Q: What does r²SCAN, from the optical spectrum give for VW2B4 (vanadium tungsten boride) in Immm?
A: The conduction-electron plasma energy is 4.89 eV.

Q: What does r²SCAN, from the optical spectrum give for BaCu8As4 (barium copper arsenide) in I4/m?
A: The conduction-electron plasma energy is 3.29 eV.

Q: What does r²SCAN, from the optical spectrum give for the Pd-Pt-Ga compound PdPtGa in Pnma?
A: The conduction-electron plasma energy is 4.64 eV.

Task: estimate the r²SCAN+rVV10, from the optical spectrum result for CFOTi2 in P3m1.
Answer: conduction-electron plasma energy 3.37 eV

Q: What does r²SCAN, from the optical spectrum give for the Li-Zn-Ga compound LiZnGa in P6_3/mmc?
A: The conduction-electron plasma energy is 7.07 eV.

Q: What does r²SCAN+rVV10, from the optical spectrum give for Ba2F2Sb in I4/mmm?
A: The conduction-electron plasma energy is 3.53 eV.

Task: estimate the r²SCAN+rVV10, from the optical spectrum result for LiCaBiTe (lithium calcium bismuth telluride) in P4/nmm.
Answer: conduction-electron plasma energy 4.96 eV

Q: What does PBEsol, from the optical spectrum give for LiSnSb in F-43m (wavelength: 250, thickness: 10)?
A: The conduction-electron plasma energy is 2.11 eV.

Q: What does r²SCAN, from the optical spectrum give for Ca2BrF2 in P4/nmm?
A: The conduction-electron plasma energy is 2.30 eV.

Task: estimate the r²SCAN, from the optical spectrum result for FeCoAlSi (iron cobalt aluminum silicide) in F-43m.
Answer: conduction-electron plasma energy 3.38 eV

Task: estimate the r²SCAN, from the optical spectrum result for Pd6Po2Sn in I4mm.
Answer: conduction-electron plasma energy 3.40 eV

Q: What does r²SCAN, from the optical spectrum give for PtGaGe in F-43m?
A: The conduction-electron plasma energy is 6.96 eV.

Task: estimate the r²SCAN, from the optical spectrum result for the Li-Pt-Bi compound Li4Pt3Bi3 in Imm2 (wavelength: 633, thickness: 10).
Answer: conduction-electron plasma energy 5.05 eV

Task: estimate the r²SCAN+rVV10, from the optical spectrum result for Li3Pt2F (lithium platinum fluoride) in R-3m (wavelength: 633, thickness: 10).
Answer: conduction-electron plasma energy 6.06 eV

Q: What does PBEsol, from the optical spectrum give for PSiZr in Pnma (wavelength: 633, thickness: 10)?
A: The conduction-electron plasma energy is 3.90 eV.

Q: What does r²SCAN, from the optical spectrum give for NaRh2P2 in Amm2?
A: The conduction-electron plasma energy is 3.56 eV.

Q: What does r²SCAN+rVV10, from the optical spectrum give for BaNb3O6 (barium niobium oxide) in P-62m?
A: The conduction-electron plasma energy is 1.91 eV.

Task: estimate the r²SCAN, from the optical spectrum result for AlB2-type CaGa2.
Answer: conduction-electron plasma energy 4.50 eV

Q: What does PBEsol, from the optical spectrum give for Sc2TaAlC2 (scandium tantalum aluminum carbide) in P6_3/mmc (wavelength: 633, thickness: 10)?
A: The conduction-electron plasma energy is 4.56 eV.

Q: What does r²SCAN, from the optical spectrum give for the Ti-Cu-In compound Ti2Cu2In in P4/mbm (wavelength: 300, thickness: 10)?
A: The conduction-electron plasma energy is 2.24 eV.

Q: What does r²SCAN+rVV10, from the optical spectrum give for Cu5SnSb3 (copper tin antimonide) in Imm2?
A: The conduction-electron plasma energy is 5.87 eV.

Task: estimate the r²SCAN, from the optical spectrum result for SrMg3Pd in P4/mbm.
Answer: conduction-electron plasma energy 4.44 eV

Q: What does r²SCAN, from the optical spectrum give for ordered Rb0.5K0.5Sn2 in F-43m?
A: The conduction-electron plasma energy is 7.28 eV.

Task: estimate the r²SCAN, from the optical spectrum result for Sr2Ir5B4 (strontium iridium boride) in Fmmm.
Answer: conduction-electron plasma energy 3.44 eV

Q: What does r²SCAN+rVV10, from the optical spectrum give for NbPdSi (niobium palladium silicide) in Pnma?
A: The conduction-electron plasma energy is 2.84 eV.

Q: What does r²SCAN, from the optical spectrum give for CMo2ReSi in Cmcm?
A: The conduction-electron plasma energy is 4.61 eV.

Task: estimate the r²SCAN+rVV10, from the optical spectrum result for BaMg4Si2 (barium magnesium silicide) in P4_2/mnm.
Answer: conduction-electron plasma energy 3.07 eV

Task: estimate the r²SCAN+rVV10, from the optical spectrum result for NaPbBi in Cmmm.
Answer: conduction-electron plasma energy 5.95 eV

Task: estimate the r²SCAN+rVV10, from the optical spectrum result for BaCd2Ge2 (barium cadmium germanide) in I4/mmm.
Answer: conduction-electron plasma energy 3.26 eV

Task: estimate the r²SCAN+rVV10, from the optical spectrum result for MgIn2Te3 in Immm.
Answer: conduction-electron plasma energy 4.62 eV

Q: What does r²SCAN, from the optical spectrum give for LiBa2Ge3 (lithium barium germanide) in P6/mmm?
A: The conduction-electron plasma energy is 1.82 eV.

Q: What does r²SCAN, from the optical spectrum give for HfNbP (hafnium niobium phosphide) in Pnma?
A: The conduction-electron plasma energy is 3.44 eV.